| formula | symmetry | theory | result |
|---|---|---|---|
| barium bromate (Ba(BrO₃)₂) | Fdd2 | r²SCAN + spin-orbit coupling | electronic band gap at the r2SCAN+SOC level 4.97 eV |
| NiO₁₂Re₂Sr₄ | R-3m | r²SCAN+U | relative change in magnetic moment per unit volumetric strain, (dM/M)/(dV/V) -0.07; bulk modulus B 123 GPa |
| Al₆NiRu₅ | Immm | r2SCAN | elastic tensor component C44 133 GPa; elastic tensor component C55 104 GPa; elastic tensor component C66 127 GPa |
| Br₄Pb₃S | P2₁/m | r²SCAN+rVV10 | EFG V_zz (S) 2.74 ×10²¹ V/m²; η_Q(S) 0.46; absolute value of the nuclear quadrupole coupling constant of sulfur 4.60 MHz; frequency of the uppermost S NQR line 2.38 MHz |
| O₆ReSr₂Zn | I4/m | r2SCAN | formation energy per atom -2.40 eV/atom |
| AuBa₂Ga₃Ge₄ | P-4m2 | r2SCAN | C_abs/V of a small sphere in water (400–700 nm) 13 μm²/μm³; C_abs/V of a small sphere in water (700–1350 nm) 5.2 μm²/μm³ |
| C7H6CuIN4 | C2 | r²SCAN+rVV10 | energy above the ground-state hull 243 meV/atom; atomisation energy per atom 4.86 eV/atom; density 2.48 g/cc; E_form (SOC) 0.024 eV/atom |
| Zr2IrPdCu2Al2 | P-4m2 | r2SCAN | interband ε_2 at 0.5 eV 14; interband ε_2 at 0.75 eV 13; interband ε_2 at 1 eV 29; interband ε_2 at 1.25 eV 38; interband ε_2 at 1.5 eV 22; interband ε_2 at 2 eV 12 |